(0001)-cut slab of B4 (wurtzite, P63mc) ZnO with 6 cationic layers and vacuum on both sides, 2×2 slab, positive and negative faces covered with NH$_2$⁻ and H⁺, respectively, at 4 per 36 Å² each | LDA on r²SCAN+rVV10 geometries (remark: not checked against measurements; includes the effect of the field from its faces' net charge) | surface excess energy per unit area relative to the parent crystal and gaseous NH$_3$ at 0 K, averaged over both sides: 0.744 J/m^2 | E − E(bulk P63mc wurtzite + free NH$_3$) at 0 K: 140.0 meV per cation
T-phase (P42/nmc) HfO$_2$ (001) film with 6 layers of metal ions and vacuum on both sides, indices based on a 3.6 × 3.6 × 5.2 Å unit cell, F substituted for 1 O per 25 Å² on each face, 2 F per O removed | r²SCAN+rVV10 (remark: not checked against measurements; the film left that phase as it relaxed, and what it became depends on the search) | slab excess energy over the bulk crystal and isolated HF and H$_2$O at 0 K, divided by the combined area of both faces: -0.180 J/m^2 | excess energy over the bulk monoclinic (P21/c) polymorph and free HF and H$_2$O molecules at 0 K: 80.1 meV per cation
slab model of the orthorhombic Pca21 Hf$_{0.5}$Zr$_{0.5}$O$_2$ (111) surface (free-standing, 10 cation layers), polar c axis, layer-by-layer Hf/Zr ordering, no adsorbates | r²SCAN+rVV10 (remark: not checked against measurements; includes the effect of the field from its faces' net charge) | surface excess energy per unit area relative to the parent crystal, averaged over both sides: 1.818 J/m^2 | relative energy with the bulk monoclinic (P21/c) phase set to zero: 296.2 meV per cation
slab model of the orthorhombic Pca21 ZrO$_2$ (001) surface (free-standing, 2 cation layers), polar axis [001], H$_2$O-covered surfaces (2 H$_2$O/27 Å² each) | HSE06 on r²SCAN+rVV10 geometries (remark: not checked against measurements; includes the effect of the field from its faces' net charge; it may have no barrier to the lower form; only metastable) | surface excess energy per unit area relative to the parent crystal and gaseous H$_2$O at 0 K, averaged over both sides: 0.022 J/m^2 | energy measured from the monoclinic (P21/c) bulk and a reservoir of free H$_2$O at 0 K: 81.1 meV per cation